DFT (r2SCAN) predicts that tetragonal ordered Mg0.8Cd0.2S [I-4m2] has an energy of formation of -1.5 eV per atom.
DFT (r2SCAN) predicts that triclinic niobium molybdenum oxide NbMoO4 [P-1] has an energy of formation of -2.5 eV per atom.
DFT (r2SCAN) gives triclinic yttrium bismuth magnesium oxide YBi3Mg10O16 [P1] an energy of formation of -2.6 eV per atom.
DFT (PBEsol) predicts that Ni9As8 [Fm-3m] has an energy of formation of -0.2 eV per atom.
r2SCAN+U gives monoclinic strontium yttrium vanadium oxide Sr9YV6O26 [Pm] an energy of formation of -3.1 eV per atom.
DFT (r2SCAN) gives monoclinic Nb4Sr3O12F2 [C2/c] an energy of formation of -3.3 eV per atom.
DFT (r2SCAN) predicts that tetragonal Y-Pd-Hg compound YPd5Hg4 [I4/mmm] has an energy of formation of -0.4 eV per atom.
r2SCAN+D4 gives rhombohedral SbSiTe3 [R-3] an energy of formation of -0.1 eV per atom.
r2SCAN+U predicts that monoclinic Cu8Bi22YGdO48 [C2] has an energy of formation of -1.3 eV per atom.
r2SCAN+rVV10 gives BiSbTe3 [P2/m] an energy of formation of -0.2 eV per atom.
r2SCAN+rVV10 gives monoclinic rubidium lutetium fluoride Rb3LuF6 [C2/c] (nonmagnetic calculation) an energy of formation of -3.6 eV per atom.
DFT (r2SCAN) predicts that orthorhombic Mo-Ni-Pt compound Mo3NiPt2 [Pmmn] has an energy of formation of -0.2 eV per atom.
DFT (r2SCAN) gives orthorhombic Cu3TaPo3Se [Pma2] an energy of formation of -0.2 eV per atom.
r2SCAN+rVV10 predicts that orthorhombic Na2SiTeSe2 [Cmc21] has an energy of formation of -0.8 eV per atom.
r2SCAN+U+rVV10 gives monoclinic sodium iron oxide Na2Fe3O6 [C2/m] an energy of formation of -1.6 eV per atom.
DFT (PBEsol) predicts that HfTi36Si17N18 [P-6m2] has an energy of formation of -1.4 eV per atom.